First-principles data

CdPbSn₂Te₄ in P2/m, no. 10, -0.8% [001] uniaxial strain | LDA | energy relative to the unstrained cell: 0.293 meV/atom | uniaxial stress, positive in tension: -0.378 GPa
GaS in R3m, +3% biaxial strain in the (0001) plane, other dimensions held | LDA | energy relative to the unstrained cell: 15.98 meV/atom | mean in-plane stress, positive in tension: 4.110 GPa
ordered GaP₀.₅As₀.₅ in P3m1, no. 156, ε_biax = +1% in the (0001) plane | vdW-DF2 | energy relative to the unstrained cell: 1.818 meV/atom | mean in-plane stress, positive in tension: 1.179 GPa
GaAl2N3 in P-3m1, +2% uniaxial strain along [11-20], other dimensions held | LDA | energy relative to the unstrained cell: 5.931 meV/atom | uniaxial stress, positive in tension: 11.18 GPa
As₃Ba in C2/m, no. 12, ε_biax = +1.6% in the (001) plane | PET-OMAD-S (machine-learned potential) | energy relative to the unstrained cell: 2.910 meV/atom | mean in-plane stress, positive in tension: 1.062 GPa
ordered Sn₀.₅Ge₀.₅Se₀.₇₅Te₀.₂₅ in Pm, no. 6, +3% [010] uniaxial strain | r2SCAN+rVV10 | energy relative to the unstrained cell: 3.576 meV/atom | uniaxial stress, positive in tension: 1.410 GPa
Pb3O4 in Pbam, +4.5% uniaxial strain along [010] | GGA-PBEsol | energy relative to the unstrained cell: 7.417 meV/atom | uniaxial stress, positive in tension: 3.021 GPa
2H-SnS2 in P-3m1, +4.5% shear strain between [11-20] and [1-100] | MACE-MPA-0+D3(BJ) (machine-learned potential) | energy relative to the unstrained cell: 6.566 meV/atom | shear stress: 2.103 GPa
In₇P₆Sb in R3m, no. 160, applied [11̄00]–[112̄0] shear of +1.5% | r²SCAN | energy relative to the unstrained cell: 0.538 meV/atom | shear stress: 0.476 GPa
Cd2Zn2S3Te in R3m, -1% biaxial strain in the (0001) plane | r2SCAN+D4 | energy relative to the unstrained cell: 1.602 meV/atom | mean in-plane stress, positive in tension: -1.071 GPa
zinc metagermanate in Amm2, no. 38, under uniaxial strain of +3% in the [010] direction, other dimensions fixed | GGA-PBEsol | energy relative to the unstrained cell: 8.690 meV/atom | uniaxial stress, positive in tension: 7.052 GPa
potassium lanthanum sulfide in R3̄m, no. 166, +3% [11̄00] uniaxial strain | SOGGA | energy relative to the unstrained cell: 5.231 meV/atom | uniaxial stress, positive in tension: 2.071 GPa